A C atom (in C7H14HfN3; bonded to 3 H and N; one of 2 alike) of the adsorbed product of the step O-Hf(C5H5)(NMe2)2* + N2H4 → O-Hf(C5H5)(NMe2)(NHNH2)* + HNMe2 (earlier: HfCp(NMe2)3 binds at O-H and loses NMe2 as HNMe2) on α-cristobalite SiO2(101) with 4.9 single silanols per nm² (coverage 0.61 per nm²) was studied in r2SCAN on r2SCAN+rVV10 geometries (remark: the product may have lower forms), where its Bader atomic charge q(C) in the electronic ground state equals 0.34 e, its Bader charge of C with the core hole (hole charge included) equals -0.78 e and its Bader electrons gained by the adsorbate upon core-hole creation (overestimates the charge transfer) equals 0.09. Within r2SCAN meta-GGA, the hydrogen–scandium complex (H_i–Sc_Si) in 4H-carborundum (4H polytype, charge 0, on the Si site with 4 C at 1.88 to 1.89 Å, atom: C with 1 H at 1.08 Å, 3 Si at 1.90 to 1.91 Å and 1 Sc at 2.16 Å, 1.1 Å from the defect) is found to have a ground-state q_Bader(C) of -2.19 e and a Δq_Bader(C) relative to the pristine bulk of 0.54 e. Within r2SCAN on r2SCAN+rVV10 geometries, a C atom (bonded to 2 H, C and P) of intact adsorbed BuPO3H2 on bare Mo(110) surface (adsorption density 0.65 nm⁻²) (remark: a charge-transfer final state, so the main line may lie higher) is found to have a Bader charge of C with the core hole (hole charge included) of -1.40 e and a Bader electrons gained by the adsorbate upon core-hole creation (overestimates the charge transfer) of 0.41. Within r2SCAN on r2SCAN+rVV10 geometries, a C atom (in C9H17N2Zr; bonded to 3 H and N; one of 4 alike) of the adsorbed product of the step Si-H* + ZrCp(NMe2)3 → Si-Zr(C5H5)(NMe2)2* + HNMe2 on silicon (100) surface in the 2×1 reconstruction with one hydrogen atom bonded to each dimer atom (adsorption density 0.85 nm⁻²) (remark: the product may have lower forms) is found to have a Bader atomic charge q(C) in the electronic ground state of 0.37 e, a Bader charge of C with the core hole (hole charge included) of -0.75 e, a Bader electrons gained by the adsorbate upon core-hole creation (overestimates the charge transfer) of 0.15 and a range of initial-state C 1s core-level shifts among like atoms (max − min) of 0.41 eV.